CGeSn$_{10}$ (P3m1) by DFT (PBEsol) → density of electronic states g(E) within roughly 0.4 eV on either side of the Fermi level 0.200 states/eV per atom, G$_{Hill}$ 19.92 GPa, polycrystalline Young's modulus (Hill) 52.27 GPa, stiffness matrix element C11 70.43 GPa, stiffness matrix element C12 34.90 GPa, stiffness matrix element C13 29.03 GPa
As$_2$BeCdSb$_2$Sn$_2$ (Fmm2) by revTPSS → density of electronic states g(E) within roughly 0.4 eV on either side of the Fermi level 0.121 states/eV per atom